VTaIn<sub>2</sub>O<sub>8</sub> [Amm2], uniaxial strain ∥ [010]: +2.4% by PBEsol -> mean atomic volume 14.2 A^3/atom
Ru<sub>2</sub>N [R-3m] by LAK (remark: doubtful: it includes the strain energy of another functional's geometry) -> ΔE<sub>f</sub> 0.49 eV per atom
NbTa<sub>2</sub>C<sub>3</sub> [P-6m2] by PBEsol -> mean atomic volume 12.9 A^3/atom
Al<sub>3</sub>TiO<sub>6</sub> [R3] by MACE-MPA-0 (machine-learned potential) -> B<sub>0</sub> 215 GPa
WMoS<sub>4</sub>, free-standing 2D crystal, strained +3% along both in-plane axes by HSE06 -> calculated band gap 1.75 eV
SnGe5S6 [Pm] by HSE06@PBE (remark: doubtful: the step to a band edge, which was taken from another method's bands, may not hold here) -> calculated band gap 0.49 eV
Hf<sub>2</sub>Zr<sub>2</sub>SrBa<sub>3</sub>O<sub>12</sub> [I4mm] by r²SCAN -> calculated band gap 3.94 eV
GaNi<sub>2</sub>As [Pmn2<sub>1</sub>], uniaxial strain ∥ [010]: +1% by LDA -> D(E) averaged from about 0.2 eV below to about 0.2 eV above E<sub>F</sub> 0.398 states/eV per atom
TiB [Pnma], +1.6% biaxial strain in the (001) plane, other dimensions held by PBEsol -> D(E) averaged from about 0.2 eV below to about 0.2 eV above E<sub>F</sub> 0.511 states/eV per atom, strain energy E<sub>s</sub> 8.027 meV atom⁻¹, mean in-plane normal stress in the tension-positive convention 8.745 GPa
TiLiO<sub>2</sub> [R3m] by PBE -> D(E) averaged from about 0.2 eV below to about 0.2 eV above E<sub>F</sub> 0.403 states/eV per atom, mean Fermi velocity ⟨v<sub>F</sub>⟩ 3.770 10⁵ m/s
HfSiO4 [I-4m2], +1.5% biaxial strain in the (001) plane, other dimensions held by LDA -> calculated min. direct gap 4.059 eV
MnFe5 [P-3m1], -1.5% biaxial strain in the (0001) plane by r²SCAN -> calculated band gap 0.00 eV
Bi<sub>5</sub>Pb [P-62m], under an applied pressure of 3 GPa by PBEsol -> mean atomic volume 28.7 A^3/atom
rhombohedral perovskite potassium niobium oxide, uniaxial strain ∥ [11-20]: -0.5% by GW (G0W0@PBE) -> calculated min. direct gap 4.696 eV
TiHfPb<sub>2</sub>O<sub>6</sub> [Pmm2] by RPBE (remark: doubtful) -> hole effective mass m<sub>h</sub>* harmonically averaged over directions 0.567 m0
CaHf2O5 [Cmcm] by mBJ -> calculated band gap 6.45 eV
BiSb<sub>3</sub>Se<sub>3</sub>Te<sub>3</sub>, free-standing 2D crystal, strained -1.2% along both in-plane axes by MACE-MPA-0 (machine-learned potential) -> strain energy E<sub>s</sub> 1.912 meV atom⁻¹, average in-plane stress (tensile positive) -0.830 N/m
PdAs [Cmc21] by PBEsol -> ΔE<sub>f</sub> -0.34 eV per atom
Co<sub>3</sub>CrSi<sub>4</sub> [R3] by r²SCAN -> total magnetic moment per atom 0.37 μ_B/atom
hafnia (HfO<sub>2</sub>) [P3<sub>1</sub>21] by PBE -> ΔE<sub>f</sub> -3.26 eV per atom [experiment: HfO2 (phase not stated): formation enthalpy -1113 kJ/mol (298 K)]
B2 nickel titanium by LDA (VWN) -> D(E) averaged from about 0.2 eV below to about 0.2 eV above E<sub>F</sub> 1.429 states/eV per atom, mean Fermi velocity ⟨v<sub>F</sub>⟩ 3.337 10⁵ m/s
Sr-122 (SrFe<sub>2</sub>As<sub>2</sub>) [I4/mmm] by PBE (remark: doubtful: it includes the strain energy of another functional's geometry) -> ΔE<sub>f</sub> -0.42 eV per atom
SnHfO<sub>4</sub> [P2<sub>1</sub>2<sub>1</sub>2] by HSE06 (remark: doubtful: the cells may differ in a second way, such as a distortion that only some of them made, so their differences needn't come from the stated change) -> calculated min. direct gap 4.838 eV
CaLaAlO4 [I4mm] by r²SCAN -> electron effective mass 0.65 m0